First-principles data

Compound	Symmetry	System	Method	Remark	Result
tetragonal In$_{3}$Sn$_{4}$	I4/mmm, No. 139	silicon incorporated on the indium sublattice (SiIn) (next to 8 In and 4 Sn), 1 in 15	PBEsol	doubtful	ΔE$_{sub}$ 0.8 eV
L12 CoPt$_{3}$	-	beryllium incorporated on the cobalt sublattice (BeCo), 1 in 8	r2SCAN	-	DOS within ~0.4 eV of E$_{F}$ 0.789 states/eV per atom; spin polarization P close to the Fermi level -16.49 %; largest local spin magnetic moment μ$_{spin}$ 2.277 μB
WAl	Fd-3m	-	mBEEF	-	DOS within ~0.2 eV of E$_{F}$ 0.244 states/eV per atom; average Fermi velocity 4.545 10⁵ m/s
trigonal Bi$_{2}$Sb$_{4}$Se$_{3}$Te$_{6}$	P3m1, No. 156	magnesium incorporated on the bismuth sublattice (MgBi) (next to 6 Te), 1 in 6	r2SCAN+rVV10	-	calculated widest band gap in the vicinity of the Fermi level 0.287 eV; calculated energy separation between the highest filled and lowest empty states 0.000 eV
full-Heusler MnCo$_{2}$Si	-	niobium incorporated on the silicon sublattice (NbSi), 1 in 8	HSE06	-	ΔE$_{sub}$ 1.1 eV
trigonal In$_{5}$GaP$_{2}$As$_{4}$	P3m1, No. 156	neutral arsenic vacancy (VAs) (site 2 of 4), 48-atom cell, from the pure elements	PBEsol	-	energy of formation 2.3 eV
Mg2CdZnTe4	R3m	-	PBEsol	without LO-TO splitting	highest phonon wavenumber at q = 0 (without LO–TO splitting) 278 cm-1
tetragonal ScSbTe	I4/mmm, No. 139	-	SCAN+rVV10	doubtful: it includes the strain energy of another functional's geometry	enthalpy of formation -0.9 eV per atom
Ca3La2	R-3m	neutral Ca interstitial, 35-atom cell, Ca-rich	r2SCAN+rVV10	-	energy of formation 1.8 eV
monoclinic ScZrFeSi$_{2}$	C2/m, No. 12	-	LDA	-	DOS within ~0.4 eV of E$_{F}$ 0.696 states/eV per atom
tetragonal Fe$_{5}$Pt$_{3}$PdNi	P4mm, No. 99	(110) surface plane, 7.5 Å film	PBEsol	-	surface energy γ 2.5 J m-2
tetragonal Sc$_{3}$HfCu$_{2}$	P4mm, No. 99	-	MGGAC	-	calculated band gap 0.0 eV
tetragonal CrAg$_{3}$S$_{4}$	I-42m, No. 121	-	HSE06	-	largest local spin magnetic moment μ$_{spin}$ 2.012 μB
hexagonal Ti$_{3}$InN$_{2}$	P6$_{3}$/mmc, No. 194	neutral nitrogen vacancy (VN), 48-atom cell	v2-sregTM	-	DOS within ~0.4 eV of E$_{F}$ 0.530 states/eV per atom
monoclinic LaCoN$_{3}$	C2/m, No. 12	(010) surface plane, 8.0 Å film	r2SCAN+rVV10	-	electron affinity (EA) 2.4 eV
cubic ordered Si$_{0.5}$Sn$_{0.5}$	I2$_{1}$3, No. 199	(110) surface plane, 10.1 Å film, hydrogen-capped	HSE06	-	ionization potential (IP) 4.7 eV
tetragonal ZrRhPdAl	I-4m2, No. 119	(100) surface plane, 4.1 Å film	PET-OMat-S (machine-learned potential)	-	surface energy γ 1.4 J m-2
Au5Sn	R32	Y substituting for Sn, 1 in 4	HSE06	-	DOS within ~0.4 eV of E$_{F}$ 0.252 states/eV per atom
hexagonal Mg$_{4}$IrRhSn$_{2}$	P-6m2, No. 187	cobalt incorporated on the rhodium sublattice (CoRh), 1 in 4	r2SCAN+rVV10	-	ΔE$_{sub}$ 1.7 eV
cubic TaFe$_{4}$Zn	F-43m, No. 216	scandium incorporated on the tantalum sublattice (ScTa), 1 in 4	PBEsol	-	ΔE$_{sub}$ 0.0 eV
AuIn8Bi2	C2/m	(100) surface, 8.5 Å film	HSE06	doubtful: it includes the strain energy of another functional's geometry	surface energy γ 0.3 J m-2
Hf2TaNbCr2N6	C2	-	HSE06	-	net magnetic moment μ 0.5 μ_B/atom
Mn3Fe6Co2Ni4	P-1	-	PET-OMat-S (machine-learned potential)	-	G$_{Hill}$ 91.05 GPa; E$_{VRH}$ 204.2 GPa; highest zone-center phonon frequency of the computed cell 281.5 cm-1; ΔH$_{mix}$ relative to MnFe$_{2}$Co$_{2}$ (R-3m) and MnFe$_{2}$Ni$_{2}$ (R-3m) -0.771 meV atom⁻¹; Poisson's ratio (Voigt–Reuss–Hill average) 0.121; longitudinal wave velocity of the polycrystalline aggregate 4.921 km s⁻¹
tetragonal Cr$_{4}$Al$_{5}$	I4/mmm, No. 139	-	PBEsol+DMFT	-	highest long-lived on-site d-electron moment in the paramagnetic (PM) phase 1.042 μB; largest instantaneous d-shell magnetic moment 2.270 μB; ratio of the quasiparticle effective mass to the band mass 2.038
GaBNP	-	indium incorporated on the gallium sublattice (InGa) in a sheet, 1 in 8	PBEsol	-	electron affinity (EA) 4.1 eV
tetragonal ordered Hf$_{1.5}$Ti$_{0.5}$IrAl$_{8}$	I4mm, No. 107	-	PET-OMat-S (machine-learned potential)	-	mean atomic volume 17 A^3/atom
YPd2Si2	I4/mmm	(100) surface, 10.2 Å film	HSE06	-	E$_{vac}$ − E$_{F}$ 4.3 eV
monoclinic Pt$_{2}$S$_{3}$	C2/m, No. 12	phosphorus incorporated on the sulfur sublattice (PS) (site 3 of 3), 1 in 18	r2SCAN	-	DOS within ~0.4 eV of E$_{F}$ 0.213 states/eV per atom
cubic SrPo	Fm-3m, No. 225	(001) surface plane, 13.5 Å film	r2SCAN	-	calculated min. direct gap 2.162 eV
AlB2-type MgB$_{2}$	-	lutetium incorporated on the magnesium sublattice (LuMg), 1 in 24	MS-B86bl	-	DOS within ~0.4 eV of E$_{F}$ 0.207 states/eV per atom
La2Ir3PdAl4	P-4m2	neutral Al interstitial, 40-atom cell, from the pure elements	OFR2	doubtful: it includes the strain energy of another functional's geometry	energy of formation 2.1 eV
triclinic Bi$_{3}$Sb$_{2}$Se$_{2}$	P-1, No. 2	-	WC	-	DOS within ~0.4 eV of E$_{F}$ 0.332 states/eV per atom